First-principles data

Mn3P (space group Cmcm), (001) surface, 8.6 Å film / r²SCAN+rVV10 (remark: not the ground state) / density of states within about 0.2 eV of the Fermi level 0.553 states/eV per atom / spin polarisation near the Fermi level -1.15 % / largest spin moment on one atom 4.035 μB
trigonal RhBaTeO6 (space group #149) / DFT (PBEsol) / volume 15 Å³ per atom
orthorhombic Mg2BaS3 (space group #71), Te_S center (6-fold site), 1 in 27 / GW (G0W0 from r²SCAN) / calculated widest gap near the Fermi level 3.279 eV / calculated gap between filled and empty levels 3.279 eV
Al (space group P4132), (001) surface, 5.2 Å film / DFT-LDA / work function 4.4 eV; vs observed: Al (fcc, Fm-3m): work function = 4.41 eV ((001) face)
rhombohedral V2Ti2C3N (space group #166), (11-20) slab, 7.4 Å film / HLE17 / density of states within about 0.2 eV of the Fermi level 0.525 states/eV per atom
cubic Ir3Si7 (space group #229) / HSE06 hybrid DFT / calculated widest gap near the Fermi level 0.821 eV / calculated gap between filled and empty levels 0.821 eV
monoclinic NiRu5Nb4 (space group #12), (110) slab, 8.0 Å film / DFT-LDA / calculated band gap 0.0 eV
tetragonal ZnCe2BaS5 (space group #140) / PBEsol+SOC (remark: doubtful: the moment doesn't fit the electron count, so bands are partly filled on this k-mesh) / largest spin moment on one atom 0.880 μB / largest orbital moment on one atom, in size 0.751 μB
rhombohedral GaFe (space group #166), Si_Fe center (site 1 of 3), 1 in 13 / PBEsol+DMFT / largest lasting moment of a d shell in the paramagnet 1.267 μB / largest instantaneous moment of a d shell 2.065 μB
rhombohedral IrLa6O12 (space group #148), V_O⁰ center (next to 1 Ir), 38-atom cell / DFT (PBEsol) / net spin moment of the cell 4 μB / largest spin moment on one atom 1.048 μB
hexagonal SnAg6Sb (space group #187) / r2SCAN meta-GGA / density 9.622 g/cm³ / mean distance from Sn to its 12 nearest neighbours 3.013 Å / mean distance from Sb to its 12 nearest neighbours 3.024 Å
orthorhombic NiSO4 (space group #63), Ni_S⁰ center, 36-atom cell / HSE06 hybrid DFT (remark: not the ground state; doubtful) / calculated widest gap near the Fermi level 1.708 eV / calculated gap between filled and empty levels 0.664 eV / net spin moment of the cell 12 μB / largest spin moment on one atom 1.768 μB
tetragonal AuNb8 (space group #139), (101) slab, 12.7 Å film / r²SCAN+SOC / calculated band gap 0.0 eV
Ba2As, (100) slab, about 10 Å thick, with La for the outermost Ba / r2SCAN meta-GGA / work function 2.2 eV
hexagonal ZnAuTi4C2 (space group #187), Al_Zn center, 1 in 4 / r2SCAN meta-GGA / lattice constant a 3.054 Å / lattice constant c 13.66 Å / mean distance from the doped site to its 12 nearest neighbours 2.967 Å / change in volume per atom 0.290 %
tetragonal Al5Cu3NiCo (space group #99), (110) slab, 4.1 Å film / DFT-LDA / work function 4.8 eV